{"formula": "reaction Mo((CH3)3CN)2(N(CH3)2)* → Mo((CH3)3CN)2* + N(CH3)2* on Mo(321)", "xc": "RPBE//rev-vdW-DF2", "remark": "this method puts whole depositions too far uphill", "ΔEr (each adsorbed species calculated separately) [eV]": -1.52}
{"formula": "Cl-terminated Si(100)-(2×1), one Cl per dimer atom", "case": "etch step (*Ge)2SiCl2 → the surface without it + SiCl2(g) (SiCl2 leaving; once the site has reacted with 1 Cl2; Ge in place of three of the site's Si neighbours), simulation cell with a 1.18 nm² cross-section parallel to the surface", "xc": "RPBE//r²SCAN+rVV10", "remark": "not checked against measurements; includes the strain of a crowded layer", "ΔEr for forming the adsorbed products, before they desorb [eV]": -0.43}
{"formula": "otherwise clean Si(001)-2×1 in which one Ge atom sits in the nearest like top site that has no bond to the site", "case": "reaction PH2* → PH* + H* (decomposition of an adsorbed fragment; the group's H moves to a surface Si atom that is two bonds from its site, and its P atom bonds to a surface Ge atom that is two bonds from its site) at the two atoms of one dimer (Si-PH2 and Si-H), cell cross-section 2.36 nm² parallel to the surface", "xc": "rev-vdW-DF2//r²SCAN+rVV10", "remark": "not checked against measurements; a bare dimer is flat rather than buckled in some state; its electronic state is in doubt", "energy of the products relative to the reactants [eV]": 0.22}
{"formula": "hydroxylated m-ZrO2(-111) with 4.5 × 10¹⁴ bridging OH/cm²", "case": "reaction O-H* + MoCl5 → O-MoCl4* + HCl at a full inhibitor layer of acetic acid (bound by AcOH + OH* → C2H3O2* + H2O; 4.5 per nm²), less one molecule per cell,, cell footprint 1.33 nm²", "xc": "r²SCAN+rVV10", "remark": "not checked against measurements", "energy of the adsorbed products relative to the separated reactants [eV]": -1.44, "overall reaction energy, separated reactants to separated products [eV]": -1.21}
{"formula": "amorphous Si3N4 with surface densities of 4.3 NH2 and 4.3 NH per nm²", "case": "reaction Ru(tmm)(CO)3 → Ru(tmm)(CO)2* + CO (Ru(tmm)(CO)3 = tricarbonyl(trimethylenemethane)ruthenium) at a full inhibitor layer of methanesulfonic acid (bound by MeSO3H + NH2* → CH3SO3* + NH3; 3.4 per nm²), less one molecule per cell,, cell footprint 1.16 nm²", "xc": "HSE06-D3(BJ)//r²SCAN+rVV10", "remark": "not checked against measurements; its edge-sharing tetrahedra may be unusually reactive; one patch of a glass that a learned potential made; the slab has a lower form", "energy of the adsorbed products relative to the separated reactants [eV]": 0.46, "overall reaction energy, separated reactants to separated products [eV]": 0.66}
{"formula": "dissociation of adsorbed RuOF into adsorbed RuF and O on N-precovered Ru(0001) (5.9 N atoms per nm²)", "case": "1.02 nm² of surface per periodic cell", "xc": "rev-vdW-DF2", "remark": "this method puts whole depositions too far uphill", "ΔEr (each adsorbed species calculated separately) [eV]": -0.51}
{"formula": "a-HfO2 with a surface OH coverage of 6.7 per nm²", "case": "reaction [C2H5O]* + HfCl4 → Cl* + [C2H5O]HfCl3 at a full inhibitor layer of ethanol (bound by EtOH + OH* → C2H5O* + H2O; 5.9 per nm²), cell footprint 1.19 nm²", "xc": "r²SCAN+rVV10", "remark": "not checked against measurements; in the adsorbed product the ligand only bridges to the surface; one patch of a glass that a learned potential made", "energy of the adsorbed products relative to the separated reactants [eV]": -1.24}
{"formula": "reaction TiCpCl3* + SiH3* → TiCpCl2* + SiH3Cl* on Si-terminated C54-TiSi2(111)", "xc": "rev-vdW-DF2", "remark": "this method puts whole depositions too far uphill; a pose with a barely broken bond is lower", "ΔEr (each adsorbed species calculated separately) [eV]": 0.08}